First-principles data

We ran PBEsol on NbVBa2O6 (P4/mmm) and found that its length of lattice vector a is 4.018 Å, its cell parameter along the c axis is 8.028 Å, its volumetric mass density is 6.592 g/cc and its average distance from each atom to its closest neighbor is 2.154 Å.
We ran PBE on Fe6GeSi (P4/mmm) (under biaxial strain of +1% in the (001) plane) and found that its length of lattice vector a is 3.654 Å, its cell parameter along the c axis is 7.108 Å, its volumetric mass density is 7.626 g/cc, its average distance from each atom to its closest neighbor is 2.536 Å, its smallest first-neighbour distance of iron is 2.523 Å and its d_max from Fe to its first coordination shell is 2.584 Å.
Experimentally, VCaO3 (cubic perovskite, Pm-3m) at ambient pressure has a = 3.76 Å. Experimentally, VCaO3 (perovskite type, Pnma) at ambient pressure has a density of 4.291 g/cm³ (X-ray cell volume). We ran PBE on cubic VCaO3 (Pm-3m) (external pressure of 6 GPa) and found that its length of lattice vector a is 3.766 Å, its volumetric mass density is 4.321 g/cc, its average distance from each atom to its closest neighbor is 2.039 Å, its smallest first-neighbour distance of vanadium is 1.883 Å, its d_max from V to its first coordination shell is 1.883 Å and its (V − V_0)/V_0 is -2.944 %.
Measurements on InN (wurtzite, P63mc) find a density of 6.88 g/cm³ (300 K). We ran PBEsol on rock-salt indium nitride and found that its length of lattice vector a is 4.641 Å, its volumetric mass density is 8.560 g/cc, its average distance from each atom to its closest neighbor is 2.320 Å, its smallest first-neighbour distance of nitrogen is 2.320 Å and its d_max from N to its first coordination shell is 2.320 Å.
As measured, unstrained SiO2 (hexagonal quartz-like) has a density of 2.65 g/cm³. We ran PBEsol on silica (SiO2) (Pna2_1) (+1.2% uniaxial deformation along [001]) and found that its length of lattice vector a is 5.075 Å, its cell parameter along the c axis is 5.091 Å, its volumetric mass density is 2.201 g/cc, its average distance from each atom to its closest neighbor is 1.630 Å, its smallest first-neighbour distance of oxygen is 1.629 Å and its d_max from O to its first coordination shell is 1.632 Å.
We ran PBEsol on Pt2Pd2GeSi3 (Pm) and found that its length of lattice vector a is 5.588 Å, its unit-cell edge length b is 3.571 Å, its cell parameter along the c axis is 6.031 Å, its volumetric mass density is 10.49 g/cc, its average distance from each atom to its closest neighbor is 2.440 Å and its conventional-cell β is 90.09 °.
We ran PBEsol on GaInN2 (Cm) (under biaxial strain of +1.2% in the (010) plane) and found that its length of lattice vector a is 12.58 Å, its unit-cell edge length b is 3.310 Å, its cell parameter along the c axis is 8.038 Å, its volumetric mass density is 6.549 g/cc, its average distance from each atom to its closest neighbor is 2.008 Å and its smallest first-neighbour distance of nitrogen is 1.951 Å.
We ran PBE on a sheet of HfS2 and found that its length of lattice vector a is 3.643 Å, its average distance from each atom to its closest neighbor is 2.552 Å and its vertical distance between the top and bottom atoms is 2.890 Å.
When 2H-CuInO2 (P6_3/mmc) (external pressure of 3 GPa) is calculated with PBE, the length of lattice vector a is 3.310 Å, the cell parameter along the c axis is 11.69 Å, the volumetric mass density is 6.300 g/cc, the average distance from each atom to its closest neighbor is 1.937 Å and the average nearest-neighbor distance at the 6-coordinate In site is 2.189 Å.
We ran PBE+D3(BJ) on Pt3SSe5 (P3m1) and found that its length of lattice vector a is 3.742 Å, its cell parameter along the c axis is 14.32 Å, its volumetric mass density is 9.677 g/cc and its average distance from each atom to its closest neighbor is 2.503 Å.
We ran PBE on NbVN2 (P-6m2) (under biaxial strain of +3% in the (11-20) plane) and found that its length of lattice vector a is 2.947 Å, its cell parameter along the c axis is 5.522 Å, its volumetric mass density is 7.041 g/cc, its average distance from each atom to its closest neighbor is 2.137 Å, its smallest first-neighbour distance of nitrogen is 2.111 Å and its d_max from N to its first coordination shell is 2.245 Å.
When V2TiHfO8 (Cmm2) (+1.2% uniaxial deformation along [100]) is calculated with PBE, the length of lattice vector a is 6.604 Å, the unit-cell edge length b is 6.646 Å, the cell parameter along the c axis is 6.007 Å, the volumetric mass density is 5.747 g/cc, the average distance from each atom to its closest neighbor is 1.903 Å and the smallest first-neighbour distance of vanadium is 1.809 Å.